With DFT-HSE06, we obtain for the (001) surface of Ni3Bi2Te2 (C2/m) (11.5 Å film) a DOS within ~0.2 eV of EF of 0.484 states/eV per atom.
Calculations on the GePt₁₀Si₄ (110) surface (C2/m, no. 12) (film thickness 10.7 Å) with DFT-r2SCAN yield a DOS within ~0.2 eV of EF of 0.392 states/eV per atom.
Calculations on the Al₅Ga (11-20) surface (P-6m2, no. 187) (film thickness 7.1 Å) with MS0 (remark: doubtful) yield a DOS within ~0.2 eV of EF of 0.527 states/eV per atom.
Calculations on the CoMn₈ (101) surface (I4/mmm, no. 139) (film thickness 9.4 Å) with DFT-PBEsol (remark: doubtful) yield a DOS within ~0.2 eV of EF of 1.374 states/eV per atom, a spin polarization ratio near the Fermi energy of 1.03 % and a maximum atom-resolved spin moment of 2.734 μB.
Calculations on the (110) surface of MgTiCuIn (P4mm) (10.7 Å film) with DFT-r2SCAN yield a DOS within ~0.2 eV of EF of 0.917 states/eV per atom.
With rev-vdW-DF2, we obtain for the S₃Sr₄ (10-11) surface (R-3m, no. 166) (film thickness 3.6 Å) a DOS within ~0.2 eV of EF of 0.441 states/eV per atom.
With GAM, we obtain for the (110) surface of V2Pt (I4/mmm) (9.3 Å film) a DOS within ~0.2 eV of EF of 1.349 states/eV per atom.
With DFT-HSE06, we obtain for CoRh₈ (I4/mmm, no. 139) (remark: not the ground state) a DOS within ~0.2 eV of EF of 0.778 states/eV per atom, a spin polarization ratio near the Fermi energy of -6.76 % and a maximum atom-resolved spin moment of 2.411 μB.